Relaxed structures from a DFT study of a single Al adatom on Al(111) with Pb in a quarter of its top layer

They can include metastable forms and reference structures, such as a clean host or a free molecule. Learned potentials proposed many of the starting structures, and made any amorphous part.

A clean slab (Al60Pb4), relaxed in r2SCAN+rVV10 with the first 32 atoms held:
64
Lattice="11.284 0 0 5.642 9.7722 0 0 0 22.4" pbc="T T F"
Al 1.411 0.814 2
Al 4.232 0.814 2
Al 7.053 0.814 2
Al 9.874 0.814 2
Al 2.821 3.257 2
Al 5.642 3.257 2
Al 8.463 3.257 2
Al 11.284 3.257 2
Al 4.232 5.701 2
Al 7.053 5.701 2
Al 9.874 5.701 2
Al 12.695 5.701 2
Al 5.642 8.144 2
Al 8.463 8.144 2
Al 11.284 8.144 2
Al 14.105 8.144 2
Al 2.821 1.629 4.303
Al 5.642 1.629 4.303
Al 8.463 1.629 4.303
Al 11.284 1.629 4.303
Al 4.232 4.072 4.303
Al 7.053 4.072 4.303
Al 9.874 4.072 4.303
Al 12.695 4.072 4.303
Al 5.642 6.515 4.303
Al 8.463 6.515 4.303
Al 11.284 6.515 4.303
Al 14.105 6.515 4.303
Al 7.053 8.958 4.303
Al 9.874 8.958 4.303
Al 12.695 8.958 4.303
Al 15.515 8.958 4.303
Al 0.032 0.018 6.573
Al 2.789 0.018 6.573
Al 5.674 0.018 6.573
Al 8.431 0.018 6.573
Al 1.411 2.406 6.573
Al 4.231 2.443 6.587
Al 7.053 2.406 6.573
Al 9.873 2.443 6.587
Al 2.853 4.905 6.573
Al 5.61 4.905 6.573
Al 8.495 4.905 6.573
Al 11.252 4.905 6.573
Al 4.232 7.292 6.573
Al 7.053 7.329 6.587
Al 9.874 7.292 6.573
Al 12.695 7.329 6.587
Al 4.232 0.806 8.841
Al 9.874 0.806 8.841
Al 2.814 3.261 8.841
Al 5.649 3.261 8.841
Al 8.456 3.261 8.841
Al 11.291 3.261 8.841
Al 7.053 5.692 8.841
Al 12.695 5.692 8.841
Al 5.635 8.148 8.841
Al 8.47 8.148 8.841
Al 11.277 8.148 8.841
Al 14.112 8.148 8.841
Pb 1.411 0.814 10.198
Pb 7.053 0.814 10.198
Pb 4.232 5.701 10.198
Pb 9.874 5.701 10.198

A clean slab (Al60Pb4), relaxed in PBEsol with the first 32 atoms held:
64
Lattice="11.3542 0 0 5.6771 9.833 0 0 0 22.5393" pbc="T T F"
Al 1.419 0.819 2.012
Al 4.258 0.819 2.012
Al 7.096 0.819 2.012
Al 9.935 0.819 2.012
Al 2.839 3.278 2.012
Al 5.677 3.278 2.012
Al 8.516 3.278 2.012
Al 11.354 3.278 2.012
Al 4.258 5.736 2.012
Al 7.096 5.736 2.012
Al 9.935 5.736 2.012
Al 12.774 5.736 2.012
Al 5.677 8.194 2.012
Al 8.516 8.194 2.012
Al 11.354 8.194 2.012
Al 14.193 8.194 2.012
Al 2.838 1.639 4.33
Al 5.677 1.639 4.33
Al 8.516 1.639 4.33
Al 11.354 1.639 4.33
Al 4.258 4.097 4.33
Al 7.096 4.097 4.33
Al 9.935 4.097 4.33
Al 12.774 4.097 4.33
Al 5.677 6.555 4.33
Al 8.516 6.555 4.33
Al 11.354 6.555 4.33
Al 14.193 6.555 4.33
Al 7.096 9.014 4.33
Al 9.935 9.014 4.33
Al 12.774 9.014 4.33
Al 15.612 9.014 4.33
Al 0.034 0.02 6.616
Al 2.804 0.02 6.616
Al 5.711 0.02 6.616
Al 8.481 0.02 6.616
Al 1.419 2.419 6.616
Al 7.096 2.419 6.616
Al 4.258 2.458 6.607
Al 9.935 2.458 6.607
Al 2.873 4.936 6.616
Al 5.643 4.936 6.616
Al 8.55 4.936 6.616
Al 11.32 4.936 6.616
Al 4.258 7.335 6.616
Al 9.935 7.335 6.616
Al 7.096 7.375 6.607
Al 12.774 7.375 6.607
Al 4.258 0.814 8.879
Al 9.935 0.814 8.879
Al 2.833 3.281 8.879
Al 5.682 3.281 8.879
Al 8.511 3.281 8.879
Al 11.359 3.281 8.879
Al 7.096 5.73 8.879
Al 12.773 5.73 8.879
Al 5.672 8.197 8.879
Al 8.521 8.197 8.879
Al 11.349 8.197 8.879
Al 14.198 8.197 8.879
Pb 1.419 0.819 10.124
Pb 7.096 0.819 10.124
Pb 4.258 5.736 10.124
Pb 9.935 5.736 10.124

A clean slab (Al60Pb4), relaxed in RPBE with the first 32 atoms held:
64
Lattice="11.4993 0 0 5.7497 9.9587 0 0 0 22.8274" pbc="T T F"
Al 1.437 0.83 2.038
Al 4.312 0.83 2.038
Al 7.187 0.83 2.038
Al 10.062 0.83 2.038
Al 2.875 3.32 2.038
Al 5.75 3.32 2.038
Al 8.625 3.32 2.038
Al 11.499 3.32 2.038
Al 4.312 5.809 2.038
Al 7.187 5.809 2.038
Al 10.062 5.809 2.038
Al 12.937 5.809 2.038
Al 5.75 8.299 2.038
Al 8.624 8.299 2.038
Al 11.499 8.299 2.038
Al 14.374 8.299 2.038
Al 2.875 1.66 4.385
Al 5.75 1.66 4.385
Al 8.625 1.66 4.385
Al 11.499 1.66 4.385
Al 4.312 4.149 4.385
Al 7.187 4.149 4.385
Al 10.062 4.149 4.385
Al 12.937 4.149 4.385
Al 5.75 6.639 4.385
Al 8.624 6.639 4.385
Al 11.499 6.639 4.385
Al 14.374 6.639 4.385
Al 7.187 9.129 4.385
Al 10.062 9.129 4.385
Al 12.937 9.129 4.385
Al 15.812 9.129 4.385
Al 0.036 0.021 6.689
Al 2.838 0.021 6.689
Al 5.786 0.021 6.689
Al 8.588 0.021 6.689
Al 1.437 2.448 6.689
Al 7.187 2.448 6.689
Al 4.312 2.49 6.689
Al 10.062 2.49 6.689
Al 2.911 5 6.689
Al 5.713 5 6.689
Al 8.661 5 6.689
Al 11.463 5 6.689
Al 4.312 7.427 6.689
Al 10.062 7.427 6.689
Al 7.187 7.469 6.689
Al 12.937 7.469 6.689
Al 4.312 0.824 8.98
Al 10.062 0.824 8.98
Al 2.869 3.323 8.98
Al 5.755 3.323 8.98
Al 8.619 3.323 8.98
Al 11.505 3.323 8.98
Al 7.187 5.803 8.98
Al 12.937 5.803 8.98
Al 5.744 8.302 8.98
Al 8.63 8.302 8.98
Al 11.494 8.302 8.98
Al 14.38 8.302 8.98
Pb 1.437 0.83 10.364
Pb 7.187 0.83 10.364
Pb 4.312 5.809 10.364
Pb 10.062 5.809 10.364
